Simulation summary

optB88-vdW//rev-vdW-DF2 predicts that the reaction Ir(EtCp)(cod)* → Ir(cod)* + (EtCp)* on Ir(211) precovered with 5.5 H per nm² (1.82 nm² cell, cod: 1,5-cyclooctadiene) (remark: the same calculation in rev-vdW-DF2 missed its lab check on clean surfaces' barriers; the barrier may be far too high, as the path may not begin at the reactant's lowest pose; any barrier to entering the layer is left out; DFT didn't follow the whole path) has an energy of the transition state relative to the gas-phase reactant of -0.52 eV.

rev-vdW-DF2 predicts that the reaction Mo(PhEt)2* → Mo(PhEt)* + PhEt* on Mo(111) (PhEt: ethylbenzene) (remark: this method missed its lab check) has an energy of the transition state relative to the gas-phase reactant of -2.46 eV.

RPBE//rev-vdW-DF2 gives HCOOH(a) → HCO(a) + OH(a) on Ru(10-15) precovered with 8.9 × 10¹⁴ CO/cm² (A = 1.35 nm²) (remark: the barrier may be too high, as the path starts above the reactants' lowest state; the layer rearranges into a higher form than its reference, and a lower one may exist; the search may have missed a lower arrangement of the layer; any barrier to entering the layer is left out) an energy of the transition state relative to the gas-phase reactant of 1.85 eV.

r2SCAN+rVV10//rev-vdW-DF2 gives CH3CH(CH3)OH(ads) → CH3CH(CH2)OH(ads) + H(ads) on Rh(111) at a CH2CHCH2 precoverage of 3.0 nm⁻² (A = 1.01 nm²) (remark: the same calculation in rev-vdW-DF2 missed its lab check on clean surfaces' barriers; any barrier to entering the layer is left out; the slab's lower magnetic state isn't used) an energy of the transition state relative to the gas-phase reactant of -0.02 eV.